Simulation summary

crystal & system & method & Einstein frequency along the stiffest axis (all other atoms fixed) [cm^-1] & Einstein-oscillator wavenumber ν̃_E for one atom vibrating along its second-stiffest axis in an otherwise rigid lattice [cm^-1] & lowest vibrational wavenumber from the single-atom partial Hessian (all other atoms frozen) [cm^-1] \\
\hline
zinc-blende gallium(III) arsenide & Li$_{\mathrm{i}}$–Ga$_{\mathrm{As}}$ pair, charge -1, C3v symmetry, atom: the defect's Li, with 7 Ga and 3 As as neighbours & DFT-r2SCAN & 397 & 340 & 337 \\